tetragonal ScTi4In5(101) surface [P4/mmm], 11.9 Å thick by MACE-MPA-0 (machine-learned potential) → γ_surf 1.28 J m⁻²
rhombohedral Cs4ZnAs2 [R-3m] by r2SCAN+SOC (remark: doubtful: it includes the strain energy of another functional's geometry) → E_form -0.60 eV per atom
rhombohedral La2SnI2 [R-3m], Bi incorporated on the La sublattice, 1-in-14 replacement by r2SCAN+D3(BJ) → length of lattice vector a 4.618 Å, c-axis lattice parameter 32.81 Å, ⟨dNN⟩ (dopant site, 6-fold coordination) 3.435 Å, volume change per atom 0.074 %
rhombohedral Zr3O(10-10) surface [R-3c], 6.5 Å thick by SevenNet-0 (machine-learned potential) → γ_surf 1.56 J m⁻²
HgZn3Se2Te2 [R3m], As substituting for Se (next to 1 Hg and 3 Zn), 12.5% As by GGA-PBEsol (remark: doubtful: the moment doesn't fit the electron count, so bands are partly filled on this k-mesh) → net spin magnetisation per cell 0.549 μ_B, max. atomic spin moment ms 0.072 μ_B
orthorhombic Ti5Ru6Al [Immm] by PET-OMat-S (machine-learned potential) → mean atomic volume 14.4 Å³/atom
aluminium antimonide (AlSb), Na incorporated on the Al sublattice, 1-in-16 replacement by TASK (remark: doubtful: the moment doesn't fit the electron count, so bands are partly filled on this k-mesh) → net spin magnetisation per cell 0.883 μ_B, max. atomic spin moment ms 0.071 μ_B
Nb3GaN [Cmcm] by PET-OMat-S (machine-learned potential) → mean atomic volume 14.9 Å³/atom
tetragonal HfRhNiZn(100) surface [I-4m2], 8.1 Å thick by r²SCAN → density of states N(E) averaged over approximately EF ± 0.2 eV 0.558 states/eV per atom
monoclinic Ca2Pt2In(100) surface [C2/c], 19.3 Å thick by r²SCAN → theoretical electronic band gap 0.00 eV
CoBr2 [P-3m1], sheet, 2 layers by HSE12 → max. atomic spin moment ms 2.686 μ_B
monoclinic Bi2Se3O10 [C2/c], As incorporated on the O sublattice (site 4 of 5), 1-in-20 replacement by HSE (remark: doubtful: the result may have an error that comes from the set-up or the analysis) → max. atomic spin moment ms 0.197 μ_B